* AlCl₃ (aluminum chloride) (C2/m, monoclinic), +1% uniaxial deformation along [010]: PBE+D3(BJ) lowest optical phonon at the zone centre (negative if imaginary) 113.6 cm⁻¹, mean electronic relative permittivity 3.098, long-wavelength refractive index (mean over directions) 1.760; vs experiment: unstrained AlCl3 (C2/m): refractive index = 1.56 (at 589 nm)
* Mo₂Al₃ intermetallic (I4/mmm, tetragonal): PET-MAD-S 1.6 (machine-learned potential) (remark: without LO-TO splitting) highest zone-center phonon 373 cm⁻¹
* TaCoCuAl intermetallic (P4mm, tetragonal): PET-OMat-S (machine-learned potential) lowest optical phonon at the zone centre (negative if imaginary) 129.8 cm⁻¹
* ordered Sn₀.₂₅Ge₀.₂₅Si₀.₅O₂ (P3m1, trigonal): MACE-MPA-0+D3(BJ) (machine-learned potential) formation energy -2.14 eV per atom
* YAl₄N₅ (yttrium aluminum nitride) (R3̄m, rhombohedral): DFT (PBEsol) electron effective mass 0.46 electron masses
* Co₂NiSi₆ (cobalt nickel silicide) (I4/mmm, tetragonal): DFT (PBE) volume 12.9 Å³ per atom
* 3C-SiC (F-43m): DFT (PBEsol) Poisson's ratio (Hill average) 0.169, Vickers hardness (empirical estimate) 28.36 GPa, longitudinal speed of sound in a polycrystal 12.09 km/s, transverse speed of sound in a polycrystal 7.631 km/s, elastic Debye temperature 1148 K; vs experiment: Poisson's ratio = 0.17 (3C, 298 K, isotropic aggregate average from single-crystal elastic constants), microindentation hardness = 25.5 GPa (β), longitudinal speed of sound = 11.2 km/s (cubic), Debye temperature = 1200 K (3C, quoted as acoustic-phonon Debye temperature, approximate); SiC (P63mc): transverse speed of sound = 7.62 km/s (ceramic, pressureless sintered Regular Hexoloy, residual porosity, density 3.152 g/cm3, ultrasonic)
* Cl₆InKLiRb (F4̄3m, cubic): PBEsol+D3 calculated smallest direct gap 2.728 eV